Computed values

Sr2HfS4 in P21/c, (100) facet by r2SCAN+rVV10 => surface formation energy 0.5 J/m²
HgReO3 in P-1 by r2SCAN+rVV10 => formation energy per atom -1.4 eV/atom
Mg2Ga2PN5 in Pc by r2SCAN+rVV10 => net spin moment 0.0 μ_B/atom
Li2TaO3 in Pc by DFT (r2SCAN) => formation energy per atom -2.7 eV/atom
Ti3GaB8 in P6/mmm, (10-11) facet by DFT (r2SCAN) => surface formation energy 2.5 J/m²
Zr2Zn2Sn in P4/mbm by DFT (r2SCAN) => volume per atom 19 Å^3/atom
Cs2SbBr6 in Fm-3m, (111) facet by DFT (r2SCAN) => surface formation energy 0.1 J/m²
ZrAsF in P2 by r2SCAN+rVV10 => volume per atom 17 Å^3/atom
ordered In0.8Al0.2N in Cmc21 by DFT (r2SCAN) => net spin moment 0.0 μ_B/atom
Sc2GeSb2S8 in C2/m by HSE06+D3 => volume per atom 23 Å^3/atom
CaZr2CN2 in P-3m1 by hybrid DFT (HSE06) => calculated E_gap 0.0 eV
Sc2Zr2O7 in Amm2 by DD-r2SCANH with spin-orbit coupling => calculated E_gap 5.5 eV
Mn2Ni4Al3 in I4/mmm, (107) facet by DFT (r2SCAN) => surface formation energy 1.9 J/m²
Ti4O5N in I212121 by DFT (r2SCAN) => volume per atom 11 Å^3/atom
Cr2Cd2C in P-3m1 by DFT (PBEsol) (remark: the magnetic order is undecided) => maximum local magnetic moment 0.26 μB, spontaneous magnetization 0.00 T, absolute value of the spin polarization at E_F 0.00 %, energy by which FM order is favored over the best competing order -1 meV per magnetic atom
ordered CuGe0.25Si0.75O3 in Pmm2 by r2SCAN+U+rVV10 => crystal density 4.43 g/cm^3, energy above the lowest-energy combination of other phases 40 meV/atom